Simulation summary

calcium cadmium nitride (Ca₆Cd₂N) (Fm-3m, cubic) / PET-OMat-S (machine-learned potential) / arithmetic mean of the Voigt and Reuss shear moduli: 12.97 GPa / E_VRH: 33.79 GPa / C11: 36.86 GPa / C12: 24.40 GPa / C44: 21.09 GPa / ν_VRH: 0.303
SiP₄Se₇ (P-3m1, trigonal) / BEEF-vdW / arithmetic mean of the Voigt and Reuss shear moduli: 11.08 GPa / E_VRH: 27.83 GPa / C11: 88.92 GPa / C12: 42.69 GPa / C13: 4.94 GPa / C33: 6.00 GPa
lead tin copper selenide (PbSnCuSe₃) (P2₁/m, monoclinic) / PET-OMat-S (machine-learned potential) / arithmetic mean of the Voigt and Reuss shear moduli: 16.48 GPa / E_VRH: 41.57 GPa / ν_VRH: 0.261 / polycrystalline P-wave velocity: 2.756 km s⁻¹ / transverse elastic wave velocity in the polycrystal: 1.567 km s⁻¹ / Debye temperature derived from elastic moduli: 175.4 K
intermetallic FeAu₅ (C2/m, monoclinic) / EAM (force field) / arithmetic mean of the Voigt and Reuss shear moduli: 37.16 GPa / E_VRH: 104.0 GPa / ν_VRH: 0.400 / polycrystalline P-wave velocity: 3.512 km s⁻¹ / transverse elastic wave velocity in the polycrystal: 1.436 km s⁻¹ / Debye temperature derived from elastic moduli: 192.1 K
Ta₂TiSiC₄ (P3m1, trigonal) / PET-OMat-S (machine-learned potential) / arithmetic mean of the Voigt and Reuss shear moduli: 64.99 GPa / E_VRH: 174.4 GPa / C11: 287.5 GPa / C12: 115.5 GPa / C13: 148.8 GPa / C33: 257.4 GPa
europium diiodide (Pnma, orthorhombic) / r2SCAN meta-GGA / arithmetic mean of the Voigt and Reuss shear moduli: 9.25 GPa / E_VRH: 23.58 GPa / maximum spin magnetic moment on a single atom: 6.950 μB / ν_VRH: 0.274 / polycrystalline P-wave velocity: 2.368 km s⁻¹ / transverse elastic wave velocity in the polycrystal: 1.320 km s⁻¹
intermetallic Co₄Pt₅Cu (P4/mmm, tetragonal) / MACE-MPA-0 (machine-learned potential) / arithmetic mean of the Voigt and Reuss shear moduli: 99.90 GPa / E_VRH: 261.0 GPa / C11: 404.1 GPa / C12: 107.7 GPa / C13: 178.0 GPa / C33: 290.1 GPa
Pd₈Si₂Bi (C2/m, monoclinic) / SevenNet-0 (machine-learned potential) (remark: doubtful: it relaxed to a cell whose proportions differ from the given one's by over 8%) / arithmetic mean of the Voigt and Reuss shear moduli: 27.84 GPa / E_VRH: 77.41 GPa / ν_VRH: 0.390 / polycrystalline P-wave velocity: 3.869 km s⁻¹ / transverse elastic wave velocity in the polycrystal: 1.642 km s⁻¹ / Debye temperature derived from elastic moduli: 217.9 K
cesium cerium iodide (Cs₂CeI₆) (P-3m1, trigonal) / DFT (PBEsol) / arithmetic mean of the Voigt and Reuss shear moduli: 3.93 GPa / E_VRH: 10.49 GPa / C11: 20.91 GPa / C12: 8.02 GPa / C13: 5.28 GPa
intermetallic Co₄Ni₃ (I4/mmm, tetragonal) / EAM (force field) / arithmetic mean of the Voigt and Reuss shear moduli: 71.96 GPa / E_VRH: 190.4 GPa / C11: 303.7 GPa / C12: 81.28 GPa / C13: 154.0 GPa / C33: 227.4 GPa
strontium lead oxide (Sr₃PbO₄) (Pm-3m, cubic), keeping the Sr₃CaO₄ lattice / PBEsol+U / arithmetic mean of the Voigt and Reuss shear moduli: 59.51 GPa / E_VRH: 153.3 GPa / C11: 236.7 GPa / C12: 62.47 GPa / C44: 45.93 GPa
C₄H₅BrAtN₃ (P-1, triclinic) / PET-MAD-S 1.6+D3(BJ) (machine-learned potential) / arithmetic mean of the Voigt and Reuss shear moduli: 5.89 GPa / E_VRH: 14.93 GPa / ν_VRH: 0.267
Fe₃GeN (Cmcm, orthorhombic) / PET-OMat-S (machine-learned potential) / arithmetic mean of the Voigt and Reuss shear moduli: 62.31 GPa / E_VRH: 161.4 GPa / ν_VRH: 0.295 / polycrystalline P-wave velocity: 5.187 km s⁻¹ / transverse elastic wave velocity in the polycrystal: 2.795 km s⁻¹ / Debye temperature derived from elastic moduli: 423.1 K
Hf₆CSb (R-3, rhombohedral) / MACE-MPA-0 (machine-learned potential) / arithmetic mean of the Voigt and Reuss shear moduli: 55.77 GPa / E_VRH: 145.8 GPa / C11: 208.9 GPa / C12: 89.04 GPa / C13: 78.76 GPa / C33: 224.8 GPa
AlGa₃TeSeS₂ (P1, triclinic), P1 ordering, 50% unlike pairs / MACE-MPA-0+D3(BJ) (machine-learned potential) / arithmetic mean of the Voigt and Reuss shear moduli: 17.94 GPa / E_VRH: 44.92 GPa / maximum phonon frequency at Γ (simulation cell): 366.1 cm-1 / ΔE vs. Cm order: 18.15 meV atom⁻¹ / ν_VRH: 0.252
Cr6SnP (Pm-3) / SevenNet-l3i5 (machine-learned potential) / arithmetic mean of the Voigt and Reuss shear moduli: 83.02 GPa / E_VRH: 225.8 GPa / C11: 409.4 GPa / C12: 197.1 GPa / C44: 70.38 GPa / ν_VRH: 0.360
sodium scandium tin oxide (NaScSn₂O₆) (R3, rhombohedral) / DFT (PBEsol) / arithmetic mean of the Voigt and Reuss shear moduli: 71.28 GPa / E_VRH: 184.1 GPa / C11: 257.1 GPa / C12: 118.5 GPa / C13: 92.48 GPa
zinc platinum fluoride (ZnPtF₆) (R-3, rhombohedral) / SevenNet-0 (machine-learned potential) / arithmetic mean of the Voigt and Reuss shear moduli: 20.01 GPa / E_VRH: 50.08 GPa / ν_VRH: 0.252 / polycrystalline P-wave velocity: 3.207 km s⁻¹ / transverse elastic wave velocity in the polycrystal: 1.848 km s⁻¹ / Debye temperature derived from elastic moduli: 258.1 K
intermetallic CsCd₄Bi₃ (P4/mmm, tetragonal) / MACE-MPA-0 (machine-learned potential) / arithmetic mean of the Voigt and Reuss shear moduli: 2.18 GPa / E_VRH: 6.21 GPa / C11: 21.39 GPa / C12: 8.80 GPa / C13: 13.31 GPa / C33: 15.37 GPa
Ba₃GeO (Pm-3m, cubic) / SevenNet-0 (machine-learned potential) / arithmetic mean of the Voigt and Reuss shear moduli: 16.37 GPa / E_VRH: 42.80 GPa / C11: 60.06 GPa / C12: 25.46 GPa / C44: 15.78 GPa / ν_VRH: 0.307
intermetallic TiCo₄Cu (F-43m, cubic) / MACE-MPA-0 (machine-learned potential) / arithmetic mean of the Voigt and Reuss shear moduli: 75.23 GPa / E_VRH: 199.9 GPa / C11: 271.7 GPa / C12: 155.3 GPa / C44: 89.31 GPa / ν_VRH: 0.328
intermetallic LuCdSn₂ (P4/nmm, tetragonal) / PET-OMAD-S (machine-learned potential) / arithmetic mean of the Voigt and Reuss shear moduli: 26.18 GPa / E_VRH: 69.39 GPa / C11: 94.33 GPa / C12: 65.53 GPa / C13: 46.67 GPa / C33: 91.61 GPa
Lu₂AsTe (P6₃/mmc, hexagonal), keeping the Sc₂AsTe lattice / MACE-MPA-0 (machine-learned potential) / arithmetic mean of the Voigt and Reuss shear moduli: 55.95 GPa / E_VRH: 144.1 GPa / C11: 167.3 GPa / C12: 69.42 GPa / C13: 95.00 GPa / C33: 166.0 GPa
Ga₄Al₃N₂As₅ (R3m, rhombohedral) / PET-OMAD-S (machine-learned potential) / arithmetic mean of the Voigt and Reuss shear moduli: 27.89 GPa / E_VRH: 75.03 GPa / C11: 108.5 GPa / C12: 76.46 GPa / C13: 45.68 GPa / C33: 177.0 GPa